Simulation summary

We ran r²SCAN on an O vacancy holding one H (charge -1; with two electrons trapped on metals) in amorphous 2:3:1 indium-gallium-zinc oxide (remark: not checked against measurements; a learned potential made the glass; without the cell's charged background, about 0.2 eV higher per unit of positive charge; with the core hole its sign may differ; most sites may ionize in a larger cell; some sites include a lasting rearrangement of the glass; most sites are probably less stable than at charge +1) and found that its initial-state O 1s binding-energy shift (averaged over the O within 4 Å of the defect, relative to the same atoms without it, mean over 6 sites) is -0.02 eV, its initial-state O 1s binding-energy shift (averaged over the O within 4 Å of the defect, relative to the same atoms without it, lowest of 6 sites) is -0.17 eV and its initial-state O 1s binding-energy shift (averaged over the O within 4 Å of the defect, relative to the same atoms without it, highest of 6 sites) is 0.12 eV. When an O atom (bonded to 3 In and 1 Zn; 3.35 Å from the defect) at interstitial H (charge +1; as a hydroxyl; nearest metals Zn at 2.4 Å, Zn at 2.6 Å, In at 2.6 Å, In at 2.8 Å and In at 3.0 Å) in amorphous indium zinc oxide with an atomic In:Zn ratio of 1:1 is calculated with r²SCAN (remark: not checked against measurements; a learned potential made the glass; without the cell's charged background, about 0.2 eV higher per unit of positive charge; with the core hole its sign may differ), the initial-state O 1s binding-energy shift (relative to its element's mean in the defect-free film) is 0.29 eV and the initial-state O 1s binding-energy shift (relative to the same atom without the defect) is 0.04 eV. We ran r²SCAN on an O atom (bonded to 2 Ga and 1 Zn; 3.73 Å from the defect) at interstitial H (charge -1; as a hydroxyl; nearest metals Ga at 2.5 Å, In at 2.8 Å, Zn at 3.1 Å, Ga at 3.2 Å and Zn at 5.4 Å) in amorphous InGaZnO4 of low density (5.24 g/cm³) (remark: not checked against measurements; a learned potential made the glass; it may ionize in a larger cell; metals trap two of the electrons, and in HSE06 such forms are almost never as stable as charge +1; includes a lasting rearrangement of the glass; without the cell's charged background, about 0.2 eV higher per unit of positive charge; with the core hole its sign may differ) and found that its initial-state O 1s binding-energy shift (relative to its element's mean in the defect-free film) is 0.34 eV and its initial-state O 1s binding-energy shift (relative to the same atom without the defect) is -0.08 eV. When an O atom (bonded to 1 In, 1 Ga and 2 Zn; 2.98 Å from the defect) at interstitial H (charge -1; as H on metal; nearest metals Zn at 1.6 Å, Ga at 2.2 Å, Zn at 2.7 Å, Ga at 2.9 Å and In at 3.0 Å) in amorphous 1:3:2 indium-gallium-zinc oxide is calculated with r²SCAN (remark: not checked against measurements; a learned potential made the glass; usually not the lowest form at this charge; without the cell's charged background, about 0.2 eV higher per unit of positive charge; with the core hole its sign may differ), the initial-state O 1s binding-energy shift (relative to its element's mean in the defect-free film) is -0.29 eV and the initial-state O 1s binding-energy shift (relative to the same atom without the defect) is 0.13 eV. When an O atom (bonded to 2 In and 2 Ga; 3.72 Å from the defect) at interstitial H (charge -1; as a hydroxyl; nearest metals Ga at 2.3 Å, In at 2.5 Å, In at 2.7 Å, In at 2.7 Å and In at 2.9 Å) in amorphous In-Ga oxide (In:Ga = 1:1) is calculated with r²SCAN (remark: not checked against measurements; a learned potential made the glass; metals trap two of the electrons, and in HSE06 such forms are almost never as stable as charge +1; without the cell's charged background, about 0.2 eV higher per unit of positive charge; with the core hole its sign may differ), the initial-state O 1s binding-energy shift (relative to its element's mean in the defect-free film) is 0.43 eV and the initial-state O 1s binding-energy shift (relative to the same atom without the defect) is 0.00 eV. We ran r²SCAN on an O atom (bonded to 1 In, 1 Ga and 2 Zn; 2.96 Å from the defect) at an O vacancy holding one H (charge +1; as H on metal; the missing O was bonded to 3 In; nearest metals In at 2.1 Å, In at 2.2 Å, In at 2.4 Å, In at 3.1 Å and In at 3.2 Å) in amorphous In-Ga-Zn oxide (In:Ga:Zn = 4:2:3) (remark: not checked against measurements; a learned potential made the glass; without the cell's charged background, about 0.2 eV higher per unit of positive charge; with the core hole its sign may differ) and found that its initial-state O 1s binding-energy shift (relative to its element's mean in the defect-free film) is -0.01 eV and its initial-state O 1s binding-energy shift (relative to the same atom without the defect) is 0.14 eV. When an O atom (bonded to 3 In and 1 Zn; 3.42 Å from the defect) at an O vacancy holding one H (charge -1; as H on metal; the missing O was bonded to 3 In and 1 Zn; nearest metals Ga at 1.7 Å, In at 1.7 Å, In at 2.5 Å, In at 2.9 Å and Zn at 3.2 Å) in amorphous In-Ga-Zn oxide (In:Ga:Zn = 4:1:1) is calculated with r²SCAN (remark: not checked against measurements; a learned potential made the glass; metals trap two of the electrons, and in HSE06 such forms are almost never as stable as charge +1; without the cell's charged background, about 0.2 eV higher per unit of positive charge; with the core hole its sign may differ), the initial-state O 1s binding-energy shift (relative to its element's mean in the defect-free film) is -0.50 eV and the initial-state O 1s binding-energy shift (relative to the same atom without the defect) is -0.10 eV. We ran r²SCAN on an O atom (bonded to 3 In; 2.75 Å from the defect) at an O vacancy holding one H (charge +1; as H on metal; the missing O was bonded to 2 In and 2 Zn; nearest metals Zn at 1.8 Å, Zn at 2.0 Å, In at 2.3 Å, In at 2.6 Å and Ga at 3.4 Å) in amorphous 2:1:1 indium-gallium-zinc oxide (remark: not checked against measurements; a learned potential made the glass; without the cell's charged background, about 0.2 eV higher per unit of positive charge; with the core hole its sign may differ) and found that its initial-state O 1s binding-energy shift (relative to its element's mean in the defect-free film) is 0.20 eV and its initial-state O 1s binding-energy shift (relative to the same atom without the defect) is 0.37 eV. We ran r²SCAN on an O atom (bonded to 3 Ga; 3.88 Å from the defect) at interstitial H (charge -1; as a hydroxyl; nearest metals Ga at 2.5 Å, Ga at 2.5 Å, Ga at 2.8 Å, Ga at 3.0 Å and Ga at 3.0 Å) in amorphous Ga2O3 (remark: not checked against measurements; a learned potential made the glass; metals trap two of the electrons, and in HSE06 such forms are almost never as stable as charge +1; includes a lasting rearrangement of the glass; without the cell's charged background, about 0.2 eV higher per unit of positive charge; with the core hole its sign may differ) and found that its initial-state O 1s binding-energy shift (relative to its element's mean in the defect-free film) is 0.51 eV and its initial-state O 1s binding-energy shift (relative to the same atom without the defect) is 0.08 eV. When an O atom (bonded to 4 In; 3.50 Å from the defect) at an O vacancy holding one H (charge -1; as H on metal; the missing O was bonded to 3 In; nearest metals In at 1.8 Å, In at 1.9 Å, In at 2.2 Å, In at 3.5 Å and In at 3.5 Å) in amorphous In2O3 is calculated with r²SCAN (remark: not checked against measurements; a learned potential made the glass; it may ionize in a larger cell; metals trap two of the electrons, and in HSE06 such forms are almost never as stable as charge +1; without the cell's charged background, about 0.2 eV higher per unit of positive charge; with the core hole its sign may differ), the initial-state O 1s binding-energy shift (relative to its element's mean in the defect-free film) is 0.22 eV and the initial-state O 1s binding-energy shift (relative to the same atom without the defect) is 0.02 eV. We ran r²SCAN on an O atom (bonded to 2 Ga and 2 Zn; 3.51 Å from the defect) at an O vacancy (charge +2; the missing O was bonded to 3 Ga; nearest metals Ga at 2.3 Å, Ga at 2.3 Å, Ga at 2.6 Å, Ga at 2.8 Å and Ga at 3.5 Å) in amorphous gallium zinc oxide with an atomic Ga:Zn ratio of 5:1 (remark: not checked against measurements; a learned potential made the glass; without the cell's charged background, about 0.2 eV higher per unit of positive charge; with the core hole its sign may differ) and found that its initial-state O 1s binding-energy shift (relative to its element's mean in the defect-free film) is 0.31 eV and its initial-state O 1s binding-energy shift (relative to the same atom without the defect) is -0.16 eV. We ran r²SCAN on an O atom (bonded to 1 In, 1 Ga and 1 Zn; 3.32 Å from the defect) at an O vacancy (charge +2; the missing O was bonded to 2 Ga and 1 Zn; nearest metals Ga at 2.1 Å, Zn at 2.4 Å, Zn at 3.1 Å, Ga at 3.2 Å and Zn at 3.5 Å) in amorphous In-Ga-Zn oxide (In:Ga:Zn = 1:1:2) (remark: not checked against measurements; a learned potential made the glass; without the cell's charged background, about 0.2 eV higher per unit of positive charge; with the core hole its sign may differ) and found that its initial-state O 1s binding-energy shift (relative to its element's mean in the defect-free film) is -0.07 eV and its initial-state O 1s binding-energy shift (relative to the same atom without the defect) is 0.13 eV. We ran r²SCAN on an O atom (bonded to 1 In and 2 Ga; 3.22 Å from the defect) at an O vacancy (charge +2; the missing O was bonded to 4 Ga; nearest metals Ga at 2.1 Å, Ga at 2.1 Å, Ga at 2.1 Å, Ga at 2.2 Å and Ga at 3.3 Å) in amorphous In-Ga oxide (In:Ga = 1:2) (remark: not checked against measurements; a learned potential made the glass; without the cell's charged background, about 0.2 eV higher per unit of positive charge; with the core hole its sign may differ) and found that its initial-state O 1s binding-energy shift (relative to its element's mean in the defect-free film) is 0.94 eV and its initial-state O 1s binding-energy shift (relative to the same atom without the defect) is 0.33 eV. We ran r²SCAN on an O atom (bonded to 2 In, 1 Ga and 1 Zn; 3.40 Å from the defect) at interstitial H (charge +1; as a hydroxyl; nearest metals Zn at 2.4 Å, Zn at 2.5 Å, In at 2.5 Å, Zn at 2.5 Å and Ga at 2.6 Å) in amorphous In-Ga-Zn oxide (In:Ga:Zn = 5:1:6) (remark: not checked against measurements; a learned potential made the glass; without the cell's charged background, about 0.2 eV higher per unit of positive charge; with the core hole its sign may differ) and found that its initial-state O 1s binding-energy shift (relative to its element's mean in the defect-free film) is 0.24 eV and its initial-state O 1s binding-energy shift (relative to the same atom without the defect) is 0.05 eV. When an O atom (bonded to 1 Ga and 3 Zn; 2.98 Å from the defect) at an O vacancy holding one H (charge +1; as H on metal; the missing O was bonded to 3 Ga; nearest metals Ga at 1.7 Å, Ga at 2.0 Å, Ga at 2.7 Å, Zn at 3.2 Å and Zn at 3.2 Å) in amorphous gallium zinc oxide with an atomic Ga:Zn ratio of 1:1 is calculated with r²SCAN (remark: not checked against measurements; a learned potential made the glass; without the cell's charged background, about 0.2 eV higher per unit of positive charge; with the core hole its sign may differ), the initial-state O 1s binding-energy shift (relative to its element's mean in the defect-free film) is -0.14 eV and the initial-state O 1s binding-energy shift (relative to the same atom without the defect) is -0.03 eV. When an O atom (bonded to 1 In and 2 Zn; 3.38 Å from the defect) at an O vacancy (charge +2; the missing O was bonded to 1 In and 3 Zn; nearest metals Zn at 1.8 Å, Zn at 2.7 Å, In at 3.1 Å, Zn at 3.5 Å and Ga at 3.6 Å) in amorphous 2:1:2 indium-gallium-zinc oxide is calculated with r²SCAN (remark: not checked against measurements; a learned potential made the glass; includes a lasting rearrangement of the glass; without the cell's charged background, about 0.2 eV higher per unit of positive charge; with the core hole its sign may differ), the initial-state O 1s binding-energy shift (relative to its element's mean in the defect-free film) is -0.77 eV and the initial-state O 1s binding-energy shift (relative to the same atom without the defect) is 0.11 eV. We ran r²SCAN on an O atom (of a hydroxyl; neighbours Zn at 2.12 Å (which has 4 O), In at 2.19 Å (5 O), In at 2.20 Å (6 O); H at 0.982 Å; 0.98 Å from the defect) at interstitial H (charge +1; as a hydroxyl; nearest metals In at 2.5 Å, In at 2.6 Å, Zn at 2.8 Å, In at 3.1 Å and Ga at 3.3 Å) in amorphous 10:1:1 indium-gallium-zinc oxide (remark: not checked against measurements; a learned potential made the glass; without the cell's charged background, about 0.2 eV higher per unit of positive charge; with the core hole its sign may differ) and found that its initial-state O 1s binding-energy shift (relative to its element's mean in the defect-free film) is 1.49 eV and its initial-state O 1s binding-energy shift (relative to the same atom without the defect) is 1.82 eV. We ran r²SCAN on an O atom (bonded to 1 In, 1 Ga and 2 Zn; 2.88 Å from the defect) at an O vacancy holding two H (charge 0; as two H on metals; the missing O was bonded to 4 Zn; nearest metals Zn at 1.9 Å, Zn at 2.0 Å, Zn at 2.1 Å, Zn at 2.1 Å and Zn at 3.7 Å) in amorphous 1:1:4 indium-gallium-zinc oxide (remark: not checked against measurements; a learned potential made the glass; includes a lasting rearrangement of the glass; with the core hole its sign may differ) and found that its initial-state O 1s binding-energy shift (relative to its element's mean in the defect-free film) is 0.29 eV and its initial-state O 1s binding-energy shift (relative to the same atom without the defect) is -0.09 eV. We ran r²SCAN on an O atom (bonded to 1 In and 2 Ga; 3.94 Å from the defect) at interstitial H (charge -1; as H on metal; nearest metals Ga at 1.5 Å, Ga at 2.5 Å, In at 2.6 Å, In at 3.0 Å and In at 3.1 Å) in amorphous 2:2:1 indium-gallium-zinc oxide (remark: not checked against measurements; a learned potential made the glass; usually not the lowest form at this charge; includes a lasting rearrangement of the glass; without the cell's charged background, about 0.2 eV higher per unit of positive charge; with the core hole its sign may differ) and found that its initial-state O 1s binding-energy shift (relative to its element's mean in the defect-free film) is 0.37 eV and its initial-state O 1s binding-energy shift (relative to the same atom without the defect) is 0.12 eV. We ran r²SCAN on an O atom (bonded to 3 Ga; 2.82 Å from the defect) at interstitial H (charge -1; as H on metal; nearest metals Ga at 1.6 Å, Ga at 2.3 Å, Zn at 2.6 Å, Zn at 3.1 Å and Zn at 3.3 Å) in amorphous 1:3:6 indium-gallium-zinc oxide (remark: not checked against measurements; a learned potential made the glass; usually not the lowest form at this charge; without the cell's charged background, about 0.2 eV higher per unit of positive charge; with the core hole its sign may differ) and found that its initial-state O 1s binding-energy shift (relative to its element's mean in the defect-free film) is -0.18 eV and its initial-state O 1s binding-energy shift (relative to the same atom without the defect) is 0.04 eV. We ran r²SCAN on an O atom (bonded to 2 Ga and 1 Zn; 3.10 Å from the defect) at interstitial H (charge +1; as a hydroxyl; nearest metals Ga at 2.4 Å, Zn at 2.5 Å, Ga at 2.7 Å, Ga at 2.8 Å and Zn at 2.8 Å) in amorphous gallium zinc oxide with an atomic Ga:Zn ratio of 2:1 (remark: not checked against measurements; a learned potential made the glass; without the cell's charged background, about 0.2 eV higher per unit of positive charge; with the core hole its sign may differ) and found that its initial-state O 1s binding-energy shift (relative to its element's mean in the defect-free film) is 0.45 eV and its initial-state O 1s binding-energy shift (relative to the same atom without the defect) is 0.15 eV. We ran r²SCAN on an O atom (of a hydroxyl; neighbours Zn at 2.09 Å (which has 4 O), In at 2.24 Å (6 O), In at 2.26 Å (6 O); H at 0.976 Å; 0.98 Å from the defect) at interstitial H (charge -1; as a hydroxyl; nearest metals Zn at 2.2 Å, Zn at 2.3 Å, In at 2.5 Å, In at 2.6 Å and In at 2.6 Å) in amorphous indium zinc oxide with an atomic In:Zn ratio of 1:3 (remark: not checked against measurements; a learned potential made the glass; it may ionize in a larger cell; metals trap two of the electrons, and in HSE06 such forms are almost never as stable as charge +1; includes a lasting rearrangement of the glass; without the cell's charged background, about 0.2 eV higher per unit of positive charge; with the core hole its sign may differ) and found that its initial-state O 1s binding-energy shift (relative to its element's mean in the defect-free film) is 0.22 eV and its initial-state O 1s binding-energy shift (relative to the same atom without the defect) is 0.72 eV. We ran r²SCAN on an O atom (bonded to 2 In and 1 Zn; to 3 In and 1 Zn without the defect; 2.50 Å from the defect) at an O vacancy holding one H (charge +1; as H on metal; the missing O was bonded to 3 In; nearest metals In at 2.1 Å, In at 2.2 Å, In at 2.6 Å, Zn at 3.3 Å and Zn at 3.5 Å) in amorphous 3:1:2 indium-gallium-zinc oxide (remark: not checked against measurements; a learned potential made the glass; without the cell's charged background, about 0.2 eV higher per unit of positive charge; with the core hole its sign may differ) and found that its initial-state O 1s binding-energy shift (relative to its element's mean in the defect-free film) is 0.00 eV and its initial-state O 1s binding-energy shift (relative to the same atom without the defect) is -0.06 eV. We ran r²SCAN on an O atom (neighbours Ga at 1.83 Å (which has 4 O), Zn at 2.06 Å (4 O), In at 2.14 Å (5 O), Zn at 2.16 Å (5 O); 2.58 Å from the defect) at an O vacancy (charge +2; the missing O was bonded to 2 In and 1 Ga; nearest metals In at 2.2 Å, Ga at 2.3 Å, In at 2.6 Å, In at 3.0 Å and Ga at 3.4 Å) in amorphous In-Ga-Zn oxide (In:Ga:Zn = 3:2:1) (remark: not checked against measurements; a learned potential made the glass; without the cell's charged background, about 0.2 eV higher per unit of positive charge; with the core hole its sign may differ) and found that its initial-state O 1s binding-energy shift (relative to its element's mean in the defect-free film) is 0.55 eV and its initial-state O 1s binding-energy shift (relative to the same atom without the defect) is 0.63 eV. We ran r²SCAN on an O atom (bonded to 3 In; 3.35 Å from the defect) at an O vacancy holding two H (charge +2; as one H on metal and a hydroxyl; the missing O was bonded to 2 In and 2 Ga; nearest metals Ga at 2.0 Å, In at 2.2 Å, Ga at 2.2 Å, In at 2.7 Å and Ga at 3.4 Å) in amorphous indium gallium oxide with an atomic In:Ga ratio of 3:1 (remark: not checked against measurements; a learned potential made the glass; without the cell's charged background, about 0.2 eV higher per unit of positive charge; with the core hole its sign may differ) and found that its initial-state O 1s binding-energy shift (relative to its element's mean in the defect-free film) is 0.10 eV and its initial-state O 1s binding-energy shift (relative to the same atom without the defect) is 0.15 eV. We ran r²SCAN on interstitial H (charge +1) in amorphous 1:4:1 indium-gallium-zinc oxide (remark: not checked against measurements; a learned potential made the glass; without the cell's charged background, about 0.2 eV higher per unit of positive charge; with the core hole its sign may differ; some sites include a lasting rearrangement of the glass) and found that its initial-state O 1s binding-energy shift (averaged over the O other than a hydroxyl's within 4 Å of the defect, relative to the same atoms without it, mean over 8 sites) is 0.14 eV, its initial-state O 1s binding-energy shift (averaged over the O other than a hydroxyl's within 4 Å of the defect, relative to the same atoms without it, lowest of 8 sites) is 0.06 eV and its initial-state O 1s binding-energy shift (averaged over the O other than a hydroxyl's within 4 Å of the defect, relative to the same atoms without it, highest of 8 sites) is 0.20 eV. When an O atom (bonded to 2 In and 2 Ga; 3.30 Å from the defect) at interstitial H (charge -1; as a hydroxyl; nearest metals In at 2.4 Å, In at 2.6 Å, In at 2.6 Å, Ga at 2.7 Å and In at 3.0 Å) in amorphous 5:1:3 indium-gallium-zinc oxide is calculated with r²SCAN (remark: not checked against measurements; a learned potential made the glass; the structure isn't a minimum in HSE06; it may ionize in a larger cell; metals trap two of the electrons, and in HSE06 such forms are almost never as stable as charge +1; without the cell's charged background, about 0.2 eV higher per unit of positive charge; with the core hole its sign may differ), the initial-state O 1s binding-energy shift (relative to its element's mean in the defect-free film) is 0.39 eV and the initial-state O 1s binding-energy shift (relative to the same atom without the defect) is 0.07 eV. When an O atom (bonded to 1 In and 3 Zn; 2.75 Å from the defect) at an O vacancy holding two H (charge 0; as two H on metals; the missing O was bonded to 1 In and 3 Zn; nearest metals Zn at 2.0 Å, Zn at 2.1 Å, In at 2.4 Å, Zn at 2.6 Å and Zn at 2.6 Å) in amorphous indium zinc oxide with an atomic In:Zn ratio of 1:5 is calculated with r²SCAN (remark: not checked against measurements; a learned potential made the glass; with the core hole its sign may differ), the initial-state O 1s binding-energy shift (relative to its element's mean in the defect-free film) is 0.17 eV and the initial-state O 1s binding-energy shift (relative to the same atom without the defect) is 0.28 eV.